First-principles data

Calculations on trigonal ordered Cd₀.₅Hg₀.₅S₀.₅Te₀.₅ in P3m1 with vdW-DF-C09 yield a calculated bandgap of 0.00 eV.

Calculations on spinel NiCo₂S₄ with PET-OMat-S (machine-learned potential) yield a V/N of 14.5 Å³/atom.